Simulation summary

Calculations on Si substituting for Ni at the Σ3 (111)[1-10] symmetric tilt grain boundary in CsCl-type NiAl (substituting for Ni 2.6 Å from the boundary plane, one solute atom per 0.57 nm²) with r²SCAN (remark: not checked against measurements) yield a segregation energy from a substitutional site in bulk NiAl (negative if bound) of -0.53 eV.